DFT results

one HF molecule on free-standing monolayer h-BN with a triangular nine-atom hole (six B and three N) whose 9 rim atoms each carry one H (at the transition state for passing through) was studied in r²SCAN+rVV10 (remark: a lower path may be missing), where its harmonic frequency of the adsorbate's highest mode (frozen substrate) equals 3985 cm⁻¹, its 2nd highest harmonic wavenumber of the guest with the sheet frozen equals 426 cm⁻¹, its 3rd largest harmonic wavenumber from the guest-only partial Hessian (sheet fixed) equals 114 cm⁻¹ and its wavenumber of the imaginary mode along the path with the sheet atoms held in place equals 282 cm⁻¹. gaseous ZrH2F⁻ (triplet, anion of: fluorodihydridozirconium) was studied in ωB97X-D3(BJ) (remark: a ground state's spin is unsure), where its center-to-ligand Zr-H separation equals 1.970 Å, its Zr-F internuclear distance equals 1.973 Å, its smallest angle subtended at zirconium by its fluorine and hydrogen neighbours equals 121 °, its widest angle at zirconium between Zr–F and Zr–H bonds equals 122 ° and its H–Zr–H angle equals 113 °. An In atom (neighbours O at 2.07, 2.12, 2.18 and 2.34 Å; nearest metal Ga at 3.28 Å; 2.12 Å from the defect) with the most spin in its sphere at an O vacancy holding one H (charge 0; as H on metal; the missing O was bonded to 4 In; nearest metals In at 2.1 Å, In at 2.2 Å, In at 2.6 Å, In at 2.7 Å and Ga at 3.6 Å) in amorphous InGaZnO4 of low density (5.53 g/cm³) was studied in LAK on r²SCAN geometries (remark: not checked against measurements; a learned potential made the glass; the isotropic part lacks core polarization; this form is never the stable one in HSE06), where its isotropic hyperfine parameter a for In-115 equals 2664 MHz, its weakest principal hyperfine coupling to the indium-115 nucleus equals 2570 MHz, its middle eigenvalue of the In-115 hyperfine matrix (ordered by magnitude) equals 2574 MHz and its principal ¹¹⁵In hyperfine coupling constant of greatest magnitude equals 2847 MHz. Within rev-vdW-DF2, the band of the skeletal bend at N bonded to two C, Hf and Ru (mixed with the rock of CH3 bonded to N; the higher in wavenumber of 2 such; 2 modes per cell) at the reacting site after the step Hf(NMe2)4 → Hf(NMe2)3* + NMe2* on bare (0001)-oriented Ru (A_cell = 1.0 nm²) (remark: not checked against measurements; the product may have lower forms) is found to have an absolute IR intensity A per cell (E-field perpendicular to the surface) of 1.2 km/mol. gaseous SeH(NMe2) (name: (dimethylamido)hydridoselenium) was studied in ωB97M-V//ωB97X-D3(BJ), where its N(2p) character of the hole left by vertical ionisation equals 68 %, its H(1s) character of the hole left by vertical ionisation equals 22 % and its root-mean-square radius of the orbital emptied on vertical ionisation equals 1.5 Å. a 5-layer stack of WS2 in AbA BcB CbC AcA CbC stacking (site letters run upward through the stack, cations lowercase and anions uppercase) was studied in rev-vdW-DF2 with spin-orbit coupling (remark: not checked against measurements), where its avg. ESP at layer 2 atoms minus avg. ESP at layer 1 atoms (bottom-up numbering) equals -51.9 mV, its avg. ESP at layer 3 atoms minus avg. ESP at layer 2 atoms (bottom-up numbering) equals 0.1 mV, its avg. ESP at layer 4 atoms minus avg. ESP at layer 3 atoms (bottom-up numbering) equals 60.2 mV and its avg. ESP at layer 5 atoms minus avg. ESP at layer 4 atoms (bottom-up numbering) equals -68.0 mV. Within RPBE//rev-vdW-DF2, the reaction H2* → 2 H* on Si-terminated tetragonal MoSi2(112) precovered with 16.9 Si per nm² (lateral cell area: 1.24 nm²) (remark: the surface itself rearranges; the layer rearranges into a lower form than its reference; the layer has a lower arrangement that the search missed; counts from the reactant's rearranged layer) is found to have an activation barrier relative to the adsorbed reactant of 0.77 eV and a reverse activation energy relative to the separately adsorbed products of 2.00 eV. an adlayer of CoCp on Co(0001) (lateral cell area: 1.33 nm²) was studied in RPBE//rev-vdW-DF2 (remark: not checked against measurements; at best metastable in rev-vdW-DF2), where its average formation energy per adsorbate with respect to solid Co, CH4 gas and H2 gas, 3.8 adsorbates/nm² equals 7.26 eV.